{"formula": "chlorine-terminated Si(110) surface", "case": "reaction GeCl2(g) + Cl* → GeCl3* (insertion in a surface bond) at a surface Si atom, 1.25 nm² cell", "xc": "HSE06-D3(BJ)//r2SCAN+rVV10 with a CCSD(T) cluster correction", "remark": "not checked against measurements; includes the strain of a crowded layer", "forward reaction barrier from the adsorbed state [eV]": 2.22, "apparent activation energy (TS relative to the separated reactants) [eV]": 1.79, "backward reaction barrier [eV]": 1.40, "effective energy barrier (largest climb from any state to any later state on the path) [eV]": 2.22}
{"formula": "α-cristobalite SiO2(101) with 4.9 F atoms per nm²", "case": "ligand transfer F* + SOCl2 → Cl* + SOFCl, which hands Cl to a top Si atom (originally bonded to 3 O and 1 F), 1.63 nm² cell", "xc": "r2SCAN+rVV10", "remark": "this method missed its lab check on barriers", "intrinsic barrier from the adsorbed state [eV]": 2.36, "energy of the transition state relative to the isolated reactants [eV]": 2.00, "reverse barrier from the adsorbed products [eV]": 1.72, "effective activation energy Ea,eff (largest uphill climb from any state to a later one, desorption included) [eV]": 2.36}